First-principles data

According to r²SCAN, In₂AlGaS₄ (P1) has a lowest optical phonon at the zone centre (negative if imaginary) of 34.74 cm⁻¹, a mean electronic relative permittivity of 7.753 and a long-wavelength refractive index (mean over directions) of 2.784.
At the GGA-PBEsol level, TiIrCu₂ (P4/mmm) shows a lowest optical phonon at the zone centre (negative if imaginary) of 146.7 cm⁻¹, a resistivity from phonons at 300 K (in the basal plane) of 22.34 μΩ cm, a resistivity from phonons at 300 K (along c) of 62.48 μΩ cm, an electron-phonon coupling constant λ of 0.326 and an electrons' mean free path at 300 K of 4.221 nm.
According to PBE0, Cd2Be3S2Te3 (R3m) has a theoretical band gap of 1.64 eV.
According to EAM (force field), L12-ordered Pt₃Ni has a lowest optical phonon at the zone centre (negative if imaginary) of 105.8 cm⁻¹.
According to GGA-PBEsol, Cu (Fm-3m) ((110) in-plane biaxial strain of +1%) has a density of states within about 0.2 eV of the Fermi level of 0.301 states/eV per atom, a mean Fermi velocity of 10.83 10⁵ m/s, a Drude plasma energy (mean over directions) of 9.028 eV, a resistivity times mean free path, ρλ (mean over directions) of 6.571 10⁻¹⁶ Ω m², an energy relative to the unstrained cell of 2.217 meV/atom and a mean in-plane stress, positive in tension of 2.957 GPa. Experiment gives unstrained Cu (Fm-3m) a plasma energy of 8.88 eV (Drude fit to measured dielectric function).
At the GGA-PBEsol level, ε1-Cu₃Ge (Pmmn) ((010) plane strained biaxially by +3%, remaining dimensions unchanged) (remark: without LO-TO splitting) shows a top optical phonon of 205 cm-1.
According to r²SCAN, Ca10CuAg (I4/mmm) (+1.2% biaxial strain in the (110) plane) has a theoretical band gap of 0.00 eV.
At the GGA-PBEsol level, AlSb₃S₂Se₄ (Cm) shows a mean electron mass of 0.49 m_e.